First-principles data

1. diamond-cubic Ge (space group Fd-3m), Cu on Ge's site, with the pure elements as reservoirs: rev-vdW-DF2 with HSE06 band edges (remark: an unsure finite-size correction; not checked against measurements) formation energy (EF = Eg/2) 1.11 eV, defect charge state q (EF at midgap) -2 e
2. magnesium aluminum oxide spinel (space group Fd-3m, no. 227), substitutional fluorine impurity at the oxygen site (F_O), each chemical potential set to the energy per atom of the pure element: rev-vdW-DF2 with HSE06 band edges (remark: not checked against measurements) formation energy (EF = Eg/2) -0.02 eV, defect charge state q (EF at midgap) 1 e
3. hafnon (hafnium orthosilicate), substitutional boron impurity at the silicon site (B_Si), each chemical potential set to the energy per atom of the pure element: r2SCAN with HSE06 band edges (remark: not checked against measurements) formation energy (EF = Eg/2) 2.00 eV, defect charge state q (EF at midgap) -1 e
4. alpha-silicon nitride, substitutional sodium impurity at the silicon site (Na_Si), Wyckoff position 6c, 4-fold coordinated by N, mean distance 1.74 Å, elemental reservoirs: rev-vdW-DF2 with HSE06 band edges (remark: not converged with the cell's size; not checked against measurements) formation energy (EF = Eg/2) 5.76 eV, defect charge state q (EF at midgap) -1 e
5. ordered GeSe0.75S0.25 (space group P-1, no. 2), substitutional carbon impurity at the selenium site (C_Se), ordered alloy, Wyckoff site 2i with 3 Ge neighbors at an average distance of 2.57 Å, chemical potentials of the pure elements: r2SCAN+rVV10 with HSE06 band edges (remark: not checked against measurements) formation energy (EF = Eg/2) 3.14 eV, defect charge state q (EF at midgap) -2 e
6. zinc-blende AlAs (space group F-43m), interstitial Pd, with the pure elements as reservoirs: r2SCAN with HSE06 band edges (remark: a lower state may be missing; not checked against measurements) formation energy (EF = Eg/2) 0.91 eV, defect charge state q (EF at midgap) 0.00 e
7. ordered Ga0.125Al0.875N (space group Cm, no. 8), oxygen interstitial defect (O_i), ordered alloy, elemental reference states for all atomic chemical potentials: r2SCAN with HSE06 band edges (remark: a lower state may be missing; not checked against measurements) formation energy (EF = Eg/2) 1.32 eV, defect charge state q (EF at midgap) 0.00 e
8. alpha-tellurium dioxide, substitutional gallium impurity at the tellurium site (Ga_Te), each chemical potential set to the energy per atom of the pure element: r2SCAN with HSE06 band edges (remark: not checked against measurements) formation energy (EF = Eg/2) -1.47 eV, defect charge state q (EF at midgap) -1 e
9. ordered Hf0.5Zr0.5O2 (space group Cmmm, no. 65), substitutional yttrium impurity at the zirconium site (Y_Zr), each chemical potential set to the energy per atom of the pure element: rev-vdW-DF2 with HSE06 band edges (remark: not checked against measurements) formation energy (EF = Eg/2) 0.58 eV, defect charge state q (EF at midgap) -1 e
10. α-quartz GeO2 (space group P3121), interstitial Si, with the pure elements as reservoirs: HSE (remark: a lower state may be missing; the guest may have taken a host atom's site; not checked against measurements) formation energy (EF = Eg/2) -1.24 eV, defect charge state q (EF at midgap) 2 e, formation energy at the VBM for charge state +4 -10.48 eV, formation energy at the VBM for charge state +2 -7.09 eV
11. ferroelectric orthorhombic zirconium oxide, carbon interstitial defect (C_i), each chemical potential set to the energy per atom of the pure element: r2SCAN with HSE06 band edges (remark: a lower state may be missing; not checked against measurements) formation energy (EF = Eg/2) 4.91 eV, defect charge state q (EF at midgap) 2 e
12. CuAu-ordered Ga0.5Al0.5As (space group P-4m2, no. 115), substitutional phosphorus impurity at the arsenic site (P_As), ordered alloy, elemental reference states for all atomic chemical potentials: rev-vdW-DF2 with HSE06 band edges (remark: not checked against measurements) formation energy (EF = Eg/2) -0.20 eV, defect charge state q (EF at midgap) 0.00 e
13. alpha-aluminium oxide (space group R-3c, no. 167), substitutional erbium impurity at the aluminum site (Er_Al), each chemical potential set to the energy per atom of the pure element: rev-vdW-DF2 with HSE06 band edges (remark: the guest's 4f shell is frozen; not checked against measurements) formation energy (EF = Eg/2) 1.39 eV, defect charge state q (EF at midgap) 0.00 e
14. zinc-blende cadmium(II) sulfide (space group F-43m, no. 216), substitutional antimony impurity at the cadmium site (Sb_Cd), each chemical potential set to the energy per atom of the pure element: rev-vdW-DF2 with HSE06 band edges (remark: not checked against measurements) formation energy (EF = Eg/2) 1.44 eV, defect charge state q (EF at midgap) 1 e
15. 3C-SiC (space group F-43m), Be on C's site, with the pure elements as reservoirs: rev-vdW-DF2 with HSE06 band edges (remark: not checked against measurements) formation energy (EF = Eg/2) 5.29 eV, defect charge state q (EF at midgap) 2 e
16. anatase titania, molybdenum interstitial defect (Mo_i), each chemical potential set to the energy per atom of the pure element: r2SCAN with HSE06 band edges (remark: a lower state may be missing; an unsure finite-size correction; not checked against measurements) formation energy (EF = Eg/2) -3.94 eV, defect charge state q (EF at midgap) 6 e
17. zinc orthostannate (space group P4122, no. 91), aluminum interstitial defect (Al_i), each chemical potential set to the energy per atom of the pure element: rev-vdW-DF2 with HSE06 band edges (remark: a lower state may be missing; the guest may have taken a host atom's site; not checked against measurements) formation energy (EF = Eg/2) -4.77 eV, defect charge state q (EF at midgap) 3 e
18. B-tantalum(V) oxide (space group C2/c, no. 15), silicon interstitial defect (Si_i), each chemical potential set to the energy per atom of the pure element: rev-vdW-DF2 with HSE06 band edges (remark: a lower state may be missing; an unsure finite-size correction; not checked against measurements) formation energy (EF = Eg/2) -4.23 eV, defect charge state q (EF at midgap) 4 e
19. 2H-molybdenum(IV) sulfide, substitutional aluminum impurity at the molybdenum site (Al_Mo), each chemical potential set to the energy per atom of the pure element: rev-vdW-DF2 with HSE06 band edges (remark: not checked against measurements) formation energy (EF = Eg/2) 2.76 eV, defect charge state q (EF at midgap) -1 e
20. zinc-blende indium(III) antimonide, substitutional arsenic impurity at the indium site (As_In), each chemical potential set to the energy per atom of the pure element: HSE (remark: an unsure finite-size correction; a lower state may be missing; not checked against measurements) formation energy (EF = Eg/2) 1.60 eV, defect charge state q (EF at midgap) 1 e, formation energy at the VBM for charge state +2 1.39 eV, formation energy at the VBM for charge state +1 1.42 eV
21. cubic scandium(III) oxide, substitutional phosphorus impurity at the oxygen site (P_O), each chemical potential set to the energy per atom of the pure element: r2SCAN with HSE06 band edges (remark: not checked against measurements) formation energy (EF = Eg/2) 7.52 eV, defect charge state q (EF at midgap) 1 e
22. ScAl7N8 (space group Cm), interstitial Ru, an ordered alloy, with the pure elements as reservoirs: rev-vdW-DF2 with HSE06 band edges (remark: a lower state may be missing; an unsure finite-size correction; not checked against measurements) formation energy (EF = Eg/2) 6.34 eV, defect charge state q (EF at midgap) 2 e
23. diamond (carbon), aluminum interstitial defect (Al_i), each chemical potential set to the energy per atom of the pure element: r2SCAN with HSE06 band edges (remark: a lower state may be missing; not converged with the cell's size; not checked against measurements) formation energy (EF = Eg/2) 17.60 eV, defect charge state q (EF at midgap) -1 e
24. ordered ZnSe0.25S0.75 (space group P-43m, no. 215), substitutional arsenic impurity at the selenium site (As_Se), ordered alloy, elemental reference states for all atomic chemical potentials: r2SCAN with HSE06 band edges (remark: not checked against measurements) formation energy (EF = Eg/2) 1.93 eV, defect charge state q (EF at midgap) -1 e